Q: What does SevenNet-l3i5 (machine-learned potential) give for rock-salt ZnSe?
A: The E − E_ZB is 309.3 meV per atom.

Task: estimate the LDA (VWN) result for B1 AlN (remark: doubtful: it includes the strain energy of another functional's geometry).
Answer: E − E_ZB 74.85 meV per atom

Task: estimate the DFT (PBEsol) result for B1 MgSe.
Answer: E − E_ZB -50.15 meV per atom

Task: estimate the WC result for wurtzite AlAs (remark: doubtful: it includes the strain energy of another functional's geometry).
Answer: E − E_ZB 5.09 meV per atom

Task: estimate the rigid-ion Morse (force field) result for BCT-ZnO.
Answer: E − E_ZB 3.03 meV per atom

Q: What does PBE+SOC give for wurtzite GaP (space group P63mc)?
A: The E − E_ZB is 9.26 meV per atom.

Q: What does MACE-MPA-0 (machine-learned potential) give for cubic BP (space group Fm-3m, No. 225)?
A: The E − E_ZB is 1021 meV per atom.

Q: What does GFN1-xTB (tight binding) give for rock-salt InAs (space group Fm-3m, No. 225)?
A: The E − E_ZB is -377.1 meV per atom.

Task: estimate the AM05 result for WZ GaAs (remark: doubtful: it includes the strain energy of another functional's geometry).
Answer: E − E_ZB 10.81 meV per atom

Task: estimate the PBE+D2 result for hexagonal GaN (gallium nitride) (space group P6_3/mmc, No. 194) (remark: doubtful: it includes the strain energy of another functional's geometry).
Answer: E − E_ZB 595.2 meV per atom

Task: estimate the PBE+D3(BJ) result for rock-salt CdS (space group Fm-3m, No. 225) (started as rocksalt).
Answer: E − E_ZB 48.03 meV per atom

Q: What does DFT (PBEsol) give for wurtzite AlSb?
A: The E − E_ZB is 6.88 meV per atom.